Simulation summary

At the r²SCAN+rVV10, averaged at 300 K level, MnBiTe2I (space group R3m, #160) shows an average hole effective mass of 1.27 m_e. According to r²SCAN, averaged at 300 K, InGeO3 (space group P-31m) has an average hole effective mass of 0.73 m_e. At the r²SCAN, averaged at 300 K level, Ga2NbSbO8 (space group P2) shows an average hole effective mass of 5.45 m_e. At the r²SCAN+U, averaged at 300 K level, Cr2O3 (space group R-3c, #167) shows an average hole effective mass of 5.35 m_e. According to r²SCAN+rVV10, averaged at 300 K, GaLiBr4 (space group P21/c, #14) has an average hole effective mass of 4.49 m_e. According to r²SCAN, averaged at 300 K, calcite-type AlBO3 has an average hole effective mass of 1.88 m_e. At the r²SCAN+D4, averaged at 300 K level, ScCuS2 (space group P3m1, #156) shows an average hole effective mass of 0.77 m_e. According to r²SCAN+rVV10, averaged at 300 K, AgRbTe (space group I41md, #109) has an average hole effective mass of 0.27 m_e. According to r²SCAN, averaged at 300 K, Zr3I4Br2 (space group Cm, #8) has an average hole effective mass of 0.66 m_e. According to r²SCAN, averaged at 300 K, FeTl2BrF4 (space group P4/mmm, #123) has an average hole effective mass of 1.35 m_e. According to a calculation of effective masses (r²SCAN on HSE06's structure, without spin-orbit coupling), SnMgGeO5 (space group C2/c, #15) has an average hole effective mass of 3.91 m_e, an electron density-of-states effective mass of 0.32 m_e, a m*_e along the lightest axis of 0.32 m_e, an effective electron mass m_n* in the direction of largest mass of 0.34 m_e, an interband spacing to the next-higher band at the electron band edge of 3.28 eV and a hole density-of-states effective mass of 8.33 m_e. At the r²SCAN+rVV10, averaged at 300 K level, InCaI3 (space group Cmcm, #63) shows an average hole effective mass of 1.85 m_e. According to r²SCAN+rVV10, averaged at 300 K, Mg2SbI (space group P-3m1) has an average hole effective mass of 0.85 m_e. At the r²SCAN, averaged at 300 K level, BiIn3O6 (space group R3) shows an average hole effective mass of 2.63 m_e. According to r²SCAN, averaged at 300 K, GeSi (space group P-6m2, #187) has an average hole effective mass of 0.36 m_e. At the r²SCAN+D4, averaged at 300 K level, Hg2SeBr2 (space group I-4m2, #119) shows an average hole effective mass of 0.93 m_e.